Simulation summary

| Compound | Symmetry | System | Functional | Remark | Result |
|---|---|---|---|---|---|
| wurtzite GaN with Zn on 8.33% of the cation sites and Hf on 8.33% of the cation sites | - | (0001) film at -2% biaxial strain, one quasi-random Ga40Zn4Hf4N48 cell, single domain | r2SCAN | not checked against measurements | elastic stiffness C11 355 GPa; elastic stiffness C12 160 GPa; elastic stiffness C13 114 GPa; elastic stiffness C33 375 GPa; elastic stiffness C44 80 GPa |
| ordered Hf0.5Zr0.5O2 | Pc, No. 7 | O_i defect, polar orthorhombic phase, Hf and Zr in alternate (001) planes, charge -1, spin 1/2, about C1 symmetry, nucleus: O with 1 Zr at 2.05 Å and 2 Hf at 2.05 to 2.19 Å, 2.37 Å from the atom with the most spin | DD-PBE0 on HSE06 geometries | this charge is never the stable one | isotropic part of the ¹⁷O hyperfine tensor -4.38 MHz; anisotropic ¹⁷O hyperfine coupling constant b (A∥ = a + 2b) -3.42 MHz; oxygen-17 quadrupole coupling constant (QCC) 1.10 MHz; ∫(ρ↑ − ρ↓) dV over the atom's Voronoi cell 0.018 electrons |